DFT results

At the r2SCAN meta-GGA level, La4MnOSe6 in P63mc shows a vibrational free energy F_vib at T = 50 K of 24 meV atom⁻¹, a vibrational free energy F_vib at T = 100 K of 19 meV atom⁻¹, a vibrational free energy F_vib at T = 200 K of -6 meV atom⁻¹, a vibrational free energy F_vib at T = 298 K of -41 meV atom⁻¹, a vibrational free energy F_vib at T = 600 K of -195 meV atom⁻¹ and a vibrational free energy F_vib at T = 1000 K of -457 meV atom⁻¹. At the r2SCAN+rVV10 level, HgCdTe2 in P3m1 shows a vibrational free energy F_vib at T = 50 K of 14 meV atom⁻¹, a vibrational free energy F_vib at T = 100 K of 4 meV atom⁻¹, a vibrational free energy F_vib at T = 200 K of -32 meV atom⁻¹, a vibrational free energy F_vib at T = 298 K of -79 meV atom⁻¹, a vibrational free energy F_vib at T = 600 K of -269 meV atom⁻¹ and a vibrational free energy F_vib at T = 1000 K of -581 meV atom⁻¹.